DFT-PBEsol run on supported Co3 cluster on low-cristobalite SiO₂(101) covered with OSiMe3 at 2.4 groups/nm² and OH at 2.4 groups/nm², most stable structure located, not reacted with the substrate (remark: the same calculation in r2SCAN+rVV10 missed its lab check; may include a change of the surface itself; an atom lies within the surface; rests on an intact structure that is metastable against reacting with the surface) finished: binding energy per atom relative to isolated adatoms (positive = bound) = 2.14 eV, dissociation energy for loss of one atom as an isolated adatom = 3.45 eV, ΔE per atom relative to bulk metal = 2.99 eV, E_bind per atom, free-atom reference (positive = stable) = 2.83 eV
DFT-PBEsol run on Rh_3/ZnO(101̄0) (wurtzite, bare surface), most stable structure located, not reacted with the substrate (remark: the same calculation in r2SCAN+rVV10 missed its lab check; the intact adatom is only metastable) finished: binding energy per atom relative to isolated adatoms (positive = bound) = 1.35 eV
r²SCAN+rVV10 run on cluster of 3 Rh atoms on the bare RuO₂(110) surface, most stable structure located, not reacted with the substrate (remark: this method missed its lab check; the intact adatom is only metastable; the slab's magnetism may be an artefact; its magnetic state differs between methods) finished: binding energy per atom relative to isolated adatoms (positive = bound) = 0.85 eV, dissociation energy for loss of one atom as an isolated adatom = 1.61 eV
r²SCAN+rVV10 run on Ru(0001)-supported Mg5 cluster, most stable structure located, not reacted with the substrate (remark: this method missed its lab check; the program warned about an electronic state) finished: binding energy per atom relative to isolated adatoms (positive = bound) = -0.12 eV, dissociation energy for loss of one atom as an isolated adatom = -0.14 eV, ΔE per atom relative to bulk metal = -0.77 eV, E_bind per atom, free-atom reference (positive = stable) = 2.58 eV, reaction energy for dissociation into adsorbed fragments of 3 and 2 atoms = -0.20 eV
DFT-PBEsol run on Rh(111)-supported In3 cluster, most stable structure located, not reacted with the substrate (remark: the same calculation in r2SCAN+rVV10 missed its lab check) finished: binding energy per atom relative to isolated adatoms (positive = bound) = 0.07 eV, dissociation energy for loss of one atom as an isolated adatom = 0.14 eV, E_bind per atom, free-atom reference (positive = stable) = 3.77 eV
RPBE run on cluster of 3 Rh atoms on Mo(110) precovered with 0.5 ML of O at threefold sites in a (2×1) pattern, lowest-energy structure found, surface reactions included (remark: the same calculation in r2SCAN+rVV10 missed its lab check; may include a change of the surface itself; it reacts with the surface, and a lower structure may well be missing) finished: binding energy per atom relative to isolated adatoms (positive = bound) = 0.28 eV
rev-vdW-DF2 run on cluster of 2 Bi atoms on the bare GaAs(110) surface, most stable structure located, not reacted with the substrate (remark: the same calculation in r2SCAN+rVV10 missed its lab check) finished: binding energy per atom relative to isolated adatoms (positive = bound) = 0.29 eV, dissociation energy for loss of one atom as an isolated adatom = 0.59 eV, E_bind per atom, free-atom reference (positive = stable) = 2.34 eV
RPBE run on cluster of 2 Sn atoms on the bare TaC(100) surface, most stable structure located, not reacted with the substrate (remark: the same calculation in r2SCAN+rVV10 missed its lab check) finished: binding energy per atom relative to isolated adatoms (positive = bound) = 0.07 eV, dissociation energy for loss of one atom as an isolated adatom = 0.14 eV, E_bind per atom, free-atom reference (positive = stable) = 2.93 eV
rev-vdW-DF2 run on Au_3 on Si(111):CH₃, one CH₃ per outermost Si atom, most stable structure located, not reacted with the substrate (remark: the same calculation in r2SCAN+rVV10 missed its lab check; may include a change of the surface itself; an atom lies within the surface; includes the cost of raising sunken adatoms to the surface; the intact adatom is only metastable; rests on an intact structure that is metastable against reacting with the surface) finished: binding energy per atom relative to isolated adatoms (positive = bound) = 1.12 eV, dissociation energy for loss of one atom as an isolated adatom = 1.21 eV
DFT-PBEsol run on 5-atom Mn cluster on bare C54-TiSi₂(001), most stable structure located, not reacted with the substrate (remark: the same calculation in r2SCAN+rVV10 missed its lab check; rests on an intact structure that is metastable against reacting with the surface; the thin slab distorts; the surface is metastable, as it has a lower form) finished: binding energy per atom relative to isolated adatoms (positive = bound) = 0.60 eV, dissociation energy for loss of one atom as an isolated adatom = 0.55 eV, E_bind per atom, free-atom reference (positive = stable) = 3.68 eV, reaction energy for dissociation into adsorbed fragments of 3 and 2 atoms = 0.29 eV
DFT-PBEsol run on cluster of 3 Zn atoms on the bare GaN(101̄0) surface, most stable structure located, not reacted with the substrate (remark: the same calculation in r2SCAN+rVV10 missed its lab check; the flat form isn't level) finished: binding energy per atom relative to isolated adatoms (positive = bound) = 0.07 eV, dissociation energy for loss of one atom as an isolated adatom = 0.18 eV, ΔE per atom relative to bulk metal = 0.49 eV, E_bind per atom, free-atom reference (positive = stable) = 1.09 eV
rev-vdW-DF2 run on a 2-atom Ta cluster on monolayer MoSe2, lowest form found, unreacted with the surface (remark: the same calculation in r2SCAN+rVV10 missed its lab check; rests on an intact structure that is metastable against reacting with the surface; the flat form isn't level) finished: binding energy per atom relative to isolated adatoms (positive = bound) = 1.32 eV, dissociation energy for loss of one atom as an isolated adatom = 2.64 eV, ΔE per atom relative to bulk metal = 4.60 eV, E_bind per atom, free-atom reference (positive = stable) = 3.65 eV
r²SCAN+rVV10 run on cluster of 6 Pd atoms on the bare TiC(100) surface, most stable structure located, not reacted with the substrate (remark: this method missed its lab check) finished: binding energy per atom relative to isolated adatoms (positive = bound) = 0.47 eV, dissociation energy for loss of one atom as an isolated adatom = 0.73 eV, E_bind per atom, free-atom reference (positive = stable) = 4.00 eV, reaction energy for dissociation into adsorbed fragments of 4 and 2 atoms = 0.81 eV, reaction energy for dissociation into adsorbed fragments of 3 and 3 atoms = 0.98 eV
rev-vdW-DF2 run on Sb 3-mer on clean Ge(100) reconstructed p(2×2) with buckled dimers, most stable structure located, not reacted with the substrate (remark: the same calculation in r2SCAN+rVV10 missed its lab check; may include a change of the surface itself; the intact adatom is only metastable) finished: binding energy per atom relative to isolated adatoms (positive = bound) = 0.23 eV, dissociation energy for loss of one atom as an isolated adatom = -0.05 eV
DFT-PBEsol run on cluster of 3 Bi atoms on the bare RuAl(110) surface, most stable structure located, not reacted with the substrate (remark: the same calculation in r2SCAN+rVV10 missed its lab check) finished: binding energy per atom relative to isolated adatoms (positive = bound) = 0.05 eV, dissociation energy for loss of one atom as an isolated adatom = 0.05 eV, E_bind per atom, free-atom reference (positive = stable) = 4.25 eV
RPBE run on 4-atom Mg cluster on the unpassivated (001) surface of β-Mo₂N-type tetragonal W₂N, most stable structure located, not reacted with the substrate (remark: the same calculation in r2SCAN+rVV10 missed its lab check; a larger cell may hold a lower, longer shape; the surface is metastable, as it has a lower form) finished: binding energy per atom relative to isolated adatoms (positive = bound) = 0.31 eV, dissociation energy for loss of one atom as an isolated adatom = 0.58 eV, ΔE per atom relative to bulk metal = -0.41 eV, E_bind per atom, free-atom reference (positive = stable) = 1.74 eV, reaction energy for dissociation into adsorbed fragments of 2 and 2 atoms = 0.73 eV
r²SCAN+rVV10 run on Ti(0001)-supported Nb3 cluster, most stable structure located, not reacted with the substrate (remark: this method missed its lab check; the slab's magnetism may be an artefact) finished: binding energy per atom relative to isolated adatoms (positive = bound) = 0.58 eV, dissociation energy for loss of one atom as an isolated adatom = 1.05 eV, ΔE per atom relative to bulk metal = 0.99 eV, E_bind per atom, free-atom reference (positive = stable) = 5.77 eV
rev-vdW-DF2 run on Ti_3 on α-Al₂O₃(0001) with 15.3 μ-OH per nm² (hydroxylated surface), lowest-energy structure found, surface reactions included (remark: the same calculation in r2SCAN+rVV10 missed its lab check; includes the adatoms' reaction with the surface's H; it reacts with the surface, and a lower structure may well be missing) finished: binding energy per atom relative to isolated adatoms (positive = bound) = -1.13 eV
RPBE run on a 2-atom Zn cluster on bare β-Mo2N(001), lowest form found, unreacted with the surface (remark: the same calculation in r2SCAN+rVV10 missed its lab check) finished: binding energy per atom relative to isolated adatoms (positive = bound) = -0.19 eV, dissociation energy for loss of one atom as an isolated adatom = -0.38 eV, ΔE per atom relative to bulk metal = 0.10 eV, E_bind per atom, free-atom reference (positive = stable) = 0.64 eV
RPBE run on a 5-atom Re cluster on bare θ-TaN(0001), ending in Ta, lowest form found, unreacted with the surface (remark: the same calculation in r2SCAN+rVV10 missed its lab check; a larger cell may hold a lower, longer shape) finished: binding energy per atom relative to isolated adatoms (positive = bound) = 0.07 eV, dissociation energy for loss of one atom as an isolated adatom = 0.06 eV, ΔE per atom relative to bulk metal = 0.73 eV, E_bind per atom, free-atom reference (positive = stable) = 6.32 eV, reaction energy for dissociation into adsorbed fragments of 3 and 2 atoms = 0.61 eV
r²SCAN+rVV10 run on cluster of 2 Ir atoms on W(110) precovered with 0.5 ML of O at threefold sites in a (2×1) pattern, lowest-energy structure found, surface reactions included (remark: this method missed its lab check; it reacts with the surface, and a lower structure may well be missing) finished: binding energy per atom relative to isolated adatoms (positive = bound) = 0.08 eV, ΔE per atom relative to bulk metal = 0.69 eV, E_bind per atom, free-atom reference (positive = stable) = 6.88 eV
r²SCAN+rVV10 run on Pt(111)-supported Ta6 cluster, most stable structure located, not reacted with the substrate (remark: this method missed its lab check; a larger cell may hold a lower, longer shape; rests on an intact structure that is metastable against reacting with the surface; the program warned about an electronic state) finished: binding energy per atom relative to isolated adatoms (positive = bound) = -0.48 eV, dissociation energy for loss of one atom as an isolated adatom = -0.46 eV, ΔE per atom relative to bulk metal = 0.47 eV, E_bind per atom, free-atom reference (positive = stable) = 7.84 eV, reaction energy for dissociation into adsorbed fragments of 4 and 2 atoms = 0.13 eV, reaction energy for dissociation into adsorbed fragments of 3 and 3 atoms = 0.37 eV
DFT-PBEsol run on cluster of 3 Au atoms on a single layer of 1T-PtSe₂, most stable structure located, not reacted with the substrate (remark: the same calculation in r2SCAN+rVV10 missed its lab check) finished: binding energy per atom relative to isolated adatoms (positive = bound) = 0.64 eV, dissociation energy for loss of one atom as an isolated adatom = 1.13 eV, ΔE per atom relative to bulk metal = 1.39 eV, E_bind per atom, free-atom reference (positive = stable) = 2.34 eV
r²SCAN+rVV10 run on a 3-atom Ir cluster on bare monoclinic ZrO2(-111), lowest form found, unreacted with the surface (remark: this method missed its lab check; rests on an intact structure that is metastable against reacting with the surface) finished: binding energy per atom relative to isolated adatoms (positive = bound) = 1.60 eV, dissociation energy for loss of one atom as an isolated adatom = 2.56 eV, ΔE per atom relative to bulk metal = 2.87 eV, E_bind per atom, free-atom reference (positive = stable) = 4.71 eV
DFT-PBEsol run on a 4-atom Mg cluster on bare monoclinic HfO2(-111), lowest form found, unreacted with the surface (remark: the same calculation in r2SCAN+rVV10 missed its lab check; rests on an intact structure that is metastable against reacting with the surface; the flat form isn't level) finished: binding energy per atom relative to isolated adatoms (positive = bound) = 0.27 eV, dissociation energy for loss of one atom as an isolated adatom = 0.27 eV
DFT-PBEsol run on monolayer MoTe₂ with an adsorbed Ru_4 cluster, most stable structure located, not reacted with the substrate (remark: the same calculation in r2SCAN+rVV10 missed its lab check; an atom lies within the surface; includes the cost of raising sunken adatoms to the surface; rests on an intact structure that is metastable against reacting with the surface) finished: binding energy per atom relative to isolated adatoms (positive = bound) = -0.16 eV, dissociation energy for loss of one atom as an isolated adatom = 1.31 eV
rev-vdW-DF2 run on In_4/β-Si₃N₄(101̄0) with surface NH₂ and NH densities of 4.5 and 4.5 nm⁻², respectively, most stable structure located, not reacted with the substrate (remark: the same calculation in r2SCAN+rVV10 missed its lab check) finished: binding energy per atom relative to isolated adatoms (positive = bound) = 0.85 eV, E_bind per atom, free-atom reference (positive = stable) = 1.64 eV, reaction energy for dissociation into adsorbed fragments of 2 and 2 atoms = 1.93 eV
DFT-PBEsol run on a 3-atom W cluster on graphene, lowest form found, unreacted with the surface (remark: the same calculation in r2SCAN+rVV10 missed its lab check) finished: binding energy per atom relative to isolated adatoms (positive = bound) = 3.31 eV, dissociation energy for loss of one atom as an isolated adatom = 5.31 eV, ΔE per atom relative to bulk metal = 4.80 eV, E_bind per atom, free-atom reference (positive = stable) = 4.34 eV
HSE06+D3(BJ)//r²SCAN+rVV10 run on a 6-atom Ni cluster on bare rutile TiO2(110), lowest form found, unreacted with the surface (remark: the same calculation in r2SCAN+rVV10 missed its lab check; the program warned about an electronic state; depends on the slab's thickness) finished: binding energy per atom relative to isolated adatoms (positive = bound) = 0.62 eV, E_bind per atom, free-atom reference (positive = stable) = 2.69 eV, reaction energy for dissociation into adsorbed fragments of 4 and 2 atoms = 1.24 eV
RPBE run on Al(111)-supported Mg3 cluster, most stable structure located, not reacted with the substrate (remark: the same calculation in r2SCAN+rVV10 missed its lab check; a much lower form may have been missed; the program warned about an electronic state) finished: binding energy per atom relative to isolated adatoms (positive = bound) = 0.22 eV, dissociation energy for loss of one atom as an isolated adatom = 0.39 eV, ΔE per atom relative to bulk metal = 0.30 eV, E_bind per atom, free-atom reference (positive = stable) = 1.03 eV